{"formula": "α-cristobalite SiO2 cut along the (101) plane and hydroxylated to 4.9 Q³ Si–OH groups per nm²", "case": "etch step (*CH2)2(*O)SiF + CH3F(g) → (*CH2)2SiF2 + *OCH3 (CH3F breaking the Si-O back bond; CH2 in place of two of the site's O neighbours), 1.63 nm² supercell", "xc": "rev-vdW-DF2//r²SCAN+rVV10", "remark": "not checked against measurements", "reaction energy ΔE_r (product relative to isolated reactants) [eV]": 0.60}
{"formula": "CH3C(CH3)CH3* → CH3C(CH2)CH3* + H* on N-precovered, Si-terminated tetragonal WSi2(112) (7.2 N/nm²)", "case": "1.24 nm² surface supercell", "xc": "rev-vdW-DF2", "remark": "not checked against measurements; the surface itself rearranges", "reaction energy relative to isolated adsorbed species, without coadsorbate interactions [eV]": 0.32}